Computed values

hybrid DFT (HSE06) gives Lu3AlTeO12B2 (R3) a calculated band gap of 5.7 eV.

hybrid DFT (HSE06) predicts that ZrBi2O4F2 (P2_1/c) has a calculated band gap of 4.4 eV.

r2SCAN+rVV10 predicts that Bi2SnCs5P (Pnma) has a calculated band gap of 0.6 eV.

hybrid DFT (HSE06) predicts that Sc2Y2Te3Se2S2 (P-1) has a calculated band gap of 0.7 eV.

HSE06+D3 gives WHgSe2 (P-6m2) a calculated band gap of 0.6 eV.

DD-r2SCANH with spin-orbit coupling predicts that Ag4CuI5 (I-4) has a calculated band gap of 2.8 eV.

hybrid DFT (HSE06) gives Pt2ZnCaO6 (Cmmm) a calculated band gap of 1.6 eV.

DFT (r2SCAN) gives Na4Tl4Al6Si6O24BrF (R3) a calculated band gap of 4.1 eV.

hybrid DFT (HSE06) predicts that Rb2Li2Mg3H3F7 (I4mm) has a calculated band gap of 7.5 eV.

hybrid DFT (HSE06) gives stannite GaZn2CuS4 a calculated band gap of 2.6 eV.

hybrid DFT (HSE06) gives Al3Be2BS8 (P-4) a calculated band gap of 3.7 eV.

hybrid DFT (HSE06) gives PtNa2O2 (Immm) a calculated band gap of 3.1 eV.